{"compound": "trigonal Pb3GeSn2", "space_group": "P3m1", "method": "LDA", "remark": "without LO-TO splitting", "maximum zone-center phonon frequency (no LO-TO splitting) [1/cm]": 201}
{"compound": "orthorhombic Zr2CdN", "space_group": "Cmcm", "method": "rev-vdW-DF2", "remark": "doubtful: it includes the strain energy of another functional's geometry", "formation energy [eV atom⁻¹]": -1.13}
{"compound": "black phosphorus (P)", "system": "under uniaxial strain of -2.25% in the [100] direction", "method": "r2SCAN+D3(BJ)", "unit-cell edge length a [Å]": 3.221, "cell parameter along the b axis [Å]": 10.64, "c lattice constant [Å]": 4.508, "ρ [g/cc]": 2.663, "mean NN distance [Å]": 2.189, "d_min(P–first shell) [Å]": 2.189, "observed": "P (oC8, Cmce): a = 3.32 Å (on the paper's own axes); unstrained P (orthorhombic black, Cmce): density = 2.69 g/cm³"}
{"compound": "Ba2GeTe2F2", "space_group": "P-4m2", "method": "r²SCAN", "formation energy [eV atom⁻¹]": -2.34}
{"compound": "trigonal NaPbIrH6", "space_group": "P3m1", "method": "DD-r2SCANH", "computed direct band gap [eV]": 3.813}
{"compound": "Cs5F4Br", "space_group": "C2/m", "method": "AM05", "formation energy [eV atom⁻¹]": -2.66}
{"compound": "cadmoselite (CdSe)", "method": "LMBJ", "computed direct band gap [eV]": 1.990, "observed": "band gap = 1.7 eV (hexagonal)"}
{"compound": "orthorhombic RaMg2TeS2", "space_group": "Immm", "system": "lattice fixed to that of RaMg2SeS2", "method": "r²SCAN", "wavenumber of the lowest-lying optical phonon at the Brillouin zone centre (negative if imaginary) [1/cm]": 37.51, "average high-frequency dielectric constant": 5.316, "n_∞ (orientational average)": 2.306}